Simulation summary

Formula  Symmetry  Case  Method  Result
Ca2Ir3AuGe4  P-4m2  197Au Mössbauer spectrum  r²SCAN  quadrupole splitting (Au) 1.60 mm/s; field gradient Vzz (Au) 15.1 ×10²¹ V/m²; field gradient's asymmetry (Au) 0.00
Sc4Ir2Au  R-3m  197Au Mössbauer effect  r²SCAN  quadrupole splitting (Au) -0.14 mm/s; field gradient Vzz (Au) -1.36 ×10²¹ V/m²; field gradient's asymmetry (Au) 0.00
SrIrAl2  R-3m  193Ir Mössbauer effect  r²SCAN  quadrupole splitting (Ir) 1.83 mm/s; field gradient Vzz (Ir) 11.9 ×10²¹ V/m²; field gradient's asymmetry (Ir) 0.00
Nb3Au  P4/mmm  197Au Mössbauer effect  r²SCAN  quadrupole splitting (Au) -1.93 mm/s; field gradient Vzz (Au) -18.2 ×10²¹ V/m²; field gradient's asymmetry (Au) 0.00
Y2IrAl  P21/m  193Ir Mössbauer spectrum  r²SCAN  quadrupole splitting (Ir) -5.38 mm/s; field gradient Vzz (Ir) -34.0 ×10²¹ V/m²; field gradient's asymmetry (Ir) 0.40
FrAuNpSe3  Cmcm  197Au Mössbauer effect  r2SCAN+rVV10  quadrupole splitting (Au) -1.00 mm/s; field gradient Vzz (Au) -9.46 ×10²¹ V/m²; field gradient's asymmetry (Au) 0.05
Zr3Rh2Au3  P-62m  197Au Mössbauer spectrum  r²SCAN  quadrupole splitting (Au) 3.10 mm/s; field gradient Vzz (Au) 29.1 ×10²¹ V/m²; field gradient's asymmetry (Au) 0.14
PdPtAuZn  P4mm  197Au Mössbauer effect  r²SCAN  quadrupole splitting (Au) -0.11 mm/s; field gradient Vzz (Au) -1.06 ×10²¹ V/m²; field gradient's asymmetry (Au) 0.00